Compound  Space group  Functional  min. optical phonon freq. at Γ (imag. as negative) [1/cm]
KMgCuS2  P2/c, monoclinic  HISS  57.32
KAgSe  P4/nmm  hybrid DFT (HSE06)  50.59